Calculated properties

When an O atom (bonded to 4 Zn; 3.79 Å from the defect) at an O vacancy (charge 0; the missing O was bonded to 1 Ga and 2 Zn; nearest metals Zn at 1.3 Å, Ga at 1.6 Å, Zn at 2.2 Å, Zn at 3.4 Å and Ga at 3.4 Å) in amorphous Ga-Zn-O with Ga:Zn = 1:2 is calculated with r2SCAN (remark: such values missed their lab check; a learned potential made the glass), the ¹⁷O quadrupole coupling constant (C_Q) is 2.39 MHz and the η_Q is 0.81.

We ran HSE06 on r2SCAN geometries on an O atom (bonded to 2 In and 1 Zn; 3.61 Å from the defect) at an O vacancy with one H 2.8 Å away (charge -1; as H on metal; the missing O was bonded to 2 Ga and 2 Zn; the metals nearest to the vacant site are Ga at 1.5 Å, Ga at 1.6 Å, Zn at 2.5 Å, Zn at 2.8 Å and Ga at 3.6 Å) in underdense amorphous InGaZnO₄ of density 5.24 g/cm³ (remark: such values missed their lab check; a learned potential made the glass; metals trap two of the electrons, and in HSE06 such forms are almost never as stable as charge +1) and found that its ¹⁷O quadrupole coupling constant (C_Q) is 3.40 MHz.

When an In atom (bonded to 6 O; 2.45 Å from the defect) at interstitial H (charge +1; as a hydroxyl; nearest metals Zn at 2.2 Å, In at 2.4 Å, In at 2.6 Å, Ga at 2.6 Å and In at 2.9 Å) in amorphous InGaZnO_x (In/Ga/Zn molar ratio 3/1/1) is calculated with r2SCAN (remark: not checked against measurements; a learned potential made the glass; without the cell's charged background, about 0.2 eV higher per unit of positive charge; with the core hole its sign may differ), the In 1s BE shift (initial state only) vs. mean In BE of the defect-free film is 0.00 eV and the defect-induced initial-state shift in the In 1s binding energy of the same atom is 0.10 eV.

When a Ga atom (bonded to 4 O; 2.60 Å from the defect) at interstitial H (charge +1; as a hydroxyl; nearest metals Ga at 2.6 Å, Ga at 2.6 Å, Ga at 2.7 Å, Ga at 3.1 Å and In at 3.3 Å) in amorphous In-Ga oxide (In:Ga = 1:2) is calculated with r2SCAN (remark: such values missed their lab check; a learned potential made the glass; includes a lasting rearrangement of the glass), the ⁷¹Ga C_Q is -28.1 MHz and the η_Q is 0.64.

When a Ga atom (bonded to 4 O; 2.59 Å from the defect) at interstitial H (charge +1; as a hydroxyl; nearest metals Ga at 2.3 Å, In at 2.4 Å, Ga at 2.6 Å, In at 3.0 Å and In at 3.4 Å) in amorphous In-Ga-O with In:Ga = 2:1 is calculated with r2SCAN (remark: not checked against measurements; a learned potential made the glass; without the cell's charged background, about 0.2 eV higher per unit of positive charge; with the core hole its sign may differ), the Ga 1s BE shift (initial state only) vs. mean Ga BE of the defect-free film is -0.14 eV and the defect-induced initial-state shift in the Ga 1s binding energy of the same atom is -0.03 eV.

When a Ga atom (bonded to 1 O at 1.84 Å and 3 N at 1.94 Å; bonded to the added O; 1.1 Å into the Al0.25Ga0.75N from the interface at the Ga face (0001) of Al0.25Ga0.75N) at a Ga dangling bond (backed by three N) with added OH (charge 0; 0.3 Å into the amorphous Al2O3 from the interface at the Ga face (0001) of Al0.25Ga0.75N) in a stack of Al₂O₃ film on the Al₀.₂₅Ga₀.₇₅N(0001) substrate is calculated with PBEsol ΔSCF on HSE06 geometries (remark: atoms' shifts narrowly missed their lab check; one small model of the interface; the glass has partly ordered), the Ga 2p core-level shift (CLS) from the mean binding energy inside the Al₀.₂₅Ga₀.₇₅N in the absence of the defect is 0.19 eV, the initial-state Ga 2p CLS vs. the mean line of the defect-free Al₀.₂₅Ga₀.₇₅N interior is -0.04 eV and the final-state contribution to the Ga 2p binding-energy shift relative to the mean line inside defect-free Al₀.₂₅Ga₀.₇₅N is 0.23 eV.

We ran LAK on r2SCAN geometries on the O atom (of those within 4 Å) whose 1s level changes most at an O vacancy holding one H (charge +1) in amorphous Ga-Zn oxide (Ga:Zn = 1:1) (remark: such values missed their lab check; a learned potential made the glass; some sites include a lasting rearrangement of the glass) and found that its ⟨abs(C_Q)⟩ of ¹⁷O over 4 sites bonded to 3 Ga is 4.78 MHz and its mean absolute ¹⁷O NQCC (C_Q) for the 4 sites with a first coordination shell of 1 Ga and 2 Zn is 4.67 MHz.

When an O atom (bonded to 1 O at 1.46 Å, 2 Hf at 2.10 to 2.29 Å and 1 Zr at 2.21 Å; 2.5 Å from the defect's centre; 2.1 Å into the orthorhombic Hf0.5Zr0.5O2 from the interface) at an O vacancy with added 2 F (charge +2; 0.3 Å into the orthorhombic Hf0.5Zr0.5O2 from the interface) in a stack of Hf₀.₅Zr₀.₅O₂ (orthorhombic, (100) orientation) on SiO₂ (amorphous) is calculated with PBEsol ΔSCF on HSE06 geometries (remark: atoms' shifts narrowly missed their lab check; one small model of the interface; the alloy is an ordered stand-in; the defect has rebonded away from its first site; a final state kept from drawing electrons into an empty level), the O 1s CLS referenced to the mean line inside the orthorhombic Hf₀.₅Zr₀.₅O₂ without the defect is 3.18 eV, the O 1s initial-state shift relative to the mean line in orthorhombic-phase Hf₀.₅Zr₀.₅O₂ without the defect is 2.85 eV and the final-state binding-energy shift ΔE_final of O 1s w.r.t. the interior average of defect-free o-phase Hf₀.₅Zr₀.₅O₂ is 0.33 eV.

When an ordered monolayer of the thiol C12H10S (R-SH → RS* + ½ H2, R = biphenyl-4-yl) on bare Co(0001) is calculated with r2SCAN+rVV10 on rev-vdW-DF2 geometries (remark: not checked against measurements; a small difference, which magnifies errors), the ΔE per added molecule (3.17 → 3.81 molecules/nm², ΔE < 0 favorable) is -1.9 eV and the ΔE per added molecule (3.81 → 4.76 molecules/nm², ΔE < 0 favorable) is -2.3 eV.

We ran HSE06-D3//r2SCAN+rVV10 on CF₂ on α-cristobalite SiO₂ (101) with 4.9 Cl per square nanometre (coverage 0.61 × 10¹⁴ cm⁻², molecular state) (remark: not checked against measurements; at best metastable, as a reacted form is lower in r2SCAN+rVV10) and found that its ΔE_ads (negative means binding) is -0.18 eV.

When substitutional Pt on the Mg site (PtMg) in magnesium monoxide (charge -1, spin 1/2, about D4h symmetry, nucleus: Mg with 6 O at 2.09 to 2.13 Å, 2.95 Å from the atom with the most spin, mean of 4 alike) is calculated with PBEsol on HSE06 geometries, the e²qQ/h for ²⁵Mg is -1.37 MHz and the integrated spin magnetization in the atom's Voronoi volume is -0.002 electrons.

We ran HSE06 on r2SCAN+rVV10 geometries on ZrO₂:(La,Ta) in the polar Pca2₁ phase, on 6.25% and 6.25% of cation sites respectively (0% biaxially strained (001) film, disorder represented by a single Zr₂₈La₂Ta₂O₆₄ SQS, concerted polarization flip via Pbcm as the oxygens pass between cations from one side of their plane to the other) and found that its calculated E_g (at the transition state) is 5.18 eV.

When the Mg_Al substitutional defect in the Σ11(113)[11̄0] STGB of AuCu3-type Al₃Sc (solute coverage of one atom per 1.11 nm²) is calculated with r2SCAN (remark: not checked against measurements), the change in ideal work of separation per segregant atom, Rice-Wang thermodynamic model, segregant at its most favourable site on either fracture surface (negative if embrittling) is -0.49 eV, the ΔW_sep (solute at its lowest-energy fracture-surface site) is -0.07 J/m^2 and the fracture-surface segregation energy, lowest over the sites of both surfaces, relative to substitutional solute in bulk Al₃Sc (negative = attractive) is -0.65 eV.

When gaseous La(NCO)3 (name: tris(isocyanato)lanthanum) is calculated with binary-encounter-Bethe (BEB) theory on G0W0 levels//ωB97X-D3(BJ) (remark: not checked against measurements), the total electron-impact ionization cross section Q_ion(12 eV) is 0.558 Å², the total electron-impact ionization cross section Q_ion(15 eV) is 2.06 Å², the total electron-impact ionization cross section Q_ion(20 eV) is 5.83 Å², the total electron-impact ionization cross section Q_ion(30 eV) is 11.5 Å², the total electron-impact ionization cross section Q_ion(50 eV) is 17.1 Å² and the total electron-impact ionization cross section Q_ion(70 eV) is 18.9 Å².

When the encounter complex in the gas-phase protolytic reaction of Ta(NH₂)I₄ with NH₃ yielding Ta(NH₂)₂I₃ and HI (singlet state) is calculated with ωB97X-D3(BJ), the scissile Ta–I bond distance is 2.71 Å, the Mayer bond order of the reaction's scissile Ta–I bond is 1.08, the scissile H–N bond distance is 1.02 Å, the Mayer bond order of the reaction's scissile H–N bond is 0.95, the r_Ta–N (bond formed during the reaction) is 2.37 Å and the Mayer bond order (MBO) of the Ta–N bond created during the reaction is 0.43.

When Ta_Si at a Lomer edge dislocation in elemental silicon (space group Fd3̄m, #227) (Burgers vector 1/2⟨110⟩, line along ⟨110⟩, glide plane (001), core structure: 5/7 ring, one defect per 15.4 Å of line) is calculated with r2SCAN (remark: the crystal between the cell's cores is strongly sheared), the shortest interatomic distance to Ta at the core in charge state 0 is 2.49 Å, the Loewdin partial charge of the tantalum atom at the dislocation core, for overall defect charge 0 is 0.47 e, the Hirshfeld-projected atomic moment of tantalum at the dislocation core for defect charge 0 is 0.54 μ_B, the distance from the dislocation core center to the most stable site, q = 0 is 4.3 Å and the excess Voronoi volume, in the undecorated dislocation core, of the lowest-energy site for defect charge 0 is 1.9 %.

We ran HSE06 ΔSCF on r2SCAN geometries on F on O's site next to Ge on Y's site in cubic Y2O3 (space group Ia-3) (charge 0, on the Y site with 6 O at 2.28 Å, atom: Y with 5 O at 2.23 to 2.32 Å and 1 F at 2.25 Å, 2.2 Å from the defect) (remark: such values missed their lab check, which had only other elements) and found that its Y 3d XPS chemical shift vs. the equivalent site in the defect-free crystal is 0.25 eV and its Y 3d binding energy minus its site-averaged value in the defect-free lattice is 0.22 eV.

When CO loss from adsorbed Ir(hfac)(CO)₂, Ir(hfac)(CO)₂* → Ir(hfac)(CO)* + CO*, on Ir(111) at an Si precoverage of 7.4 nm⁻² (1.61 nm² cell, hfac: hexafluoroacetylacetonate) is calculated with optB88-vdW//rev-vdW-DF2 (remark: the same calculation in rev-vdW-DF2 missed its lab check on clean surfaces' barriers; the surface itself rearranges; the barrier may be too high, as the path starts above the reactants' lowest state), the E_a from the adsorbed reactant is 1.83 eV.

We ran harmonic transition-state theory on r2SCAN+rVV10//rev-vdW-DF2 on the reaction MoCp(CO)2(NO)* → Mo(cyclo[CCHCHCHCH])(CO)2(NO)* + H* on Mo(110) precovered with 6.8 O per nm² (1.75 nm² cell) (remark: the same calculation in rev-vdW-DF2 missed its lab check on clean surfaces' barriers; an adsorbed state may be short-lived; the barrier may be too high, as the path starts above the reactants' lowest state; may be too fast, as any rise to the separated fragments isn't counted) and found that its decadic logarithm of the forward rate coefficient in s⁻¹ at 200 °C is -5.5, its decadic logarithm of the forward rate coefficient in s⁻¹ at 300 °C is -2.1 and its decadic logarithm of the forward rate coefficient in s⁻¹ at 400 °C is 0.2.

When the etch step *Ga + *NH2 + HF(g) + H2O(g) → *Ga-F + H2O(g) + NH3(g) (HF turning NH2 into NH3, with H2O as the proton's relay) on NH₂/NH₃-terminated GaN(0001) (3:1 ratio, one ligand on every top Ga) (surface area of 1.05 nm² per cell) is calculated with transition-state theory on HSE06-D3(BJ)//r2SCAN+rVV10 (remark: not checked against measurements; the polar slab has an unscreened field), the lg(k/s⁻¹) at 25 °C, reactant state an intermediate is -11.7, the lg(k/s⁻¹) at 250 °C, reactant state an intermediate is -0.9 and the lg(k/s⁻¹) at 600 °C, reactant state an intermediate is 4.9.

When In2O3 (Ia-3) with Br on 4.17% of the O sites (1.9×10²¹ cm⁻³) (periodic array of neutral dopants, at the undoped r2SCAN lattice, no spin-orbit coupling) is calculated with HSE06 on r2SCAN geometries (remark: not checked against measurements), the ΔE_V on doping (host-core aligned) is -0.048 eV, the VBM spectral weight is 91 %, the Br-projected weight of the valence-band edge is 3.9 %, the ΔE_CBM (doped minus undoped, host cores aligned) is -0.190 eV, the spectral weight P_Km(k) of the conduction band edge state is 96 % and the Br-projected weight of the conduction-band edge is 1.9 %.

We ran RPBE on rescaled r2SCAN geometries on a Cl interstitial (Clᵢ) in tungsten hemicarbide (space group P3̄1m, #162) (lowest-energy site, Cl coordinated by 8 C and 6 W, Cl from HCl with H₂ as by-product) (remark: not checked against measurements) and found that its solution energy E_sol excluding zero-point energy is 6.70 eV and its ZPE-corrected solution energy (ZPE from r2SCAN) is 6.70 eV.

When SiH₃N(CH₃)₂(ads) → SiH₂N(CH₃)₂(ads) + H(ads) on Si-terminated PtSi(011), axes b < a < c, at an Pt precoverage of 17.7 nm⁻² (in-plane cell area 1.58 nm²) is calculated with harmonic transition-state theory on optB88-vdW//rev-vdW-DF2 (remark: the same calculation in rev-vdW-DF2 missed its lab check on clean surfaces' barriers; an adsorbed state may be short-lived; it may split as it lands; the saddle has no imaginary mode on a rigid slab; may be too fast, as any rise to the separated fragments isn't counted), the decadic logarithm of the forward rate coefficient in s⁻¹ at 200 °C is 11.9, the decadic logarithm of the forward rate coefficient in s⁻¹ at 300 °C is 11.9 and the decadic logarithm of the forward rate coefficient in s⁻¹ at 400 °C is 12.0.

We ran r2SCAN+rVV10 on In-Y co-doped wurtzite AlN with 8.33% In and 8.33% Y on the cation sites (fully relaxed, one Al₄₀In₄Y₄N₄₈ SQS, uniform switching through the layered hexagonal (P6_3/mmc) structure) and found that its V/N_cation at the transition state is 21.45 Å3, its c/a (TS) is 1.282 and its calculated E_g (at the transition state) is 2.86 eV.